Q: What does HSE06 (relaxed in HSE06) + transition-state theory with r2SCAN prefactors give for interstitial H in amorphous InGaZnO4 of low density (5.53 g/cm³) (168-atom sample no. 8) (remark: a learned potential made the glass; the activation energy is too high, to judge by measurements)?
A: The log10 D (cm²/s) at 100 °C, q = +1 is -18.8, the log10 D (cm²/s) at 200 °C, q = +1 is -15.0, the log10 D (cm²/s) at 300 °C, q = +1 is -12.6 and the log10 D (cm²/s) at 400 °C, q = +1 is -10.9.

Q: What does r2SCAN + transition-state theory give for interstitial H in a non-crystalline In-Ga-Zn mixed oxide (In:Ga:Zn = 3:1:1 by moles of metal) (mean across samples) (remark: a learned potential made the glass; the activation energy is too high, to judge by measurements)?
A: The base-10 logarithm of the defect diffusivity in cm²/s at 100 °C, Fermi energy at the conduction band edge, with trapping at charge -1 is -18.1 and the base-10 logarithm of the defect diffusivity in cm²/s at 200 °C, Fermi energy at the conduction band edge, with trapping at charge -1 is -14.5.